Compound & Space group & Case & Method & Result \\
\hline
tetragonal sodium manganese sulfide Na2Mn3S4 & I-42m & - & DFT (r2SCAN) & theoretical band gap 2.10 eV \\
orthorhombic molybdenum aluminum silicide MoAlSi & Fdd2 & - & DFT (r2SCAN) & shear modulus 114.9 GPa; Young's modulus 287 GPa \\
hexagonal cesium vanadium fluoride CsVF3 & P63/mmc & - & r2SCAN+rVV10 & energy of formation -3.08 eV per atom \\
tetragonal Cs2HBr & P4/mmm & - & r2SCAN+rVV10 & net moment 0.00 μB per atom \\
CrFeNi2 & Pmma & - & DFT (r2SCAN) & largest atomic moment 3.06 μB; magnetisation 0.00 T; size of the spin polarisation at Fermi level 0.0 %; lead of parallel spins over the best other order -140 meV per magnetic atom \\
orthorhombic ReCoGa4 intermetallic & F222 & - & DFT (r2SCAN) & net moment 0.00 μB per atom \\
tetragonal barium niobium oxide Ba2Nb3O9 & P4/mmm & - & DFT (r2SCAN) & volume 14.1 Å³ per atom \\
cubic HfNbOs2 intermetallic & Fm-3m & (110) surface plane & DFT (r2SCAN) & surface energy 2.04 J/m² \\
orthorhombic barium zirconium selenide BaZrSe3 & Pnma & - & hybrid DFT (HSE06) & theoretical least direct gap 1.35 eV \\
tetragonal LuHO & P42/mmc & start: r²SCAN & G0W0 from r2SCAN & least direct gap by G0W0 from r2SCAN 5.18 eV; excess of the least direct gap over the band gap by G0W0 from r2SCAN 0.60 eV \\
trigonal scandium manganese antimonide ScMnSb2 & P-3m1 & - & DFT (r2SCAN) & largest atomic moment 4.00 μB; magnetisation 0.49 T; size of the spin polarisation at Fermi level 70 %; lead of parallel spins over the best other order 56 meV per magnetic atom \\
rhombohedral potassium osmium oxide KOsO3 & R-3m & - & r2SCAN with spin-orbit coupling, self-consistent & self-consistent anisotropy constant K in r2SCAN -22.32 MJ/m³; self-consistent anisotropy energy per magnetic atom in r2SCAN -9.521 meV \\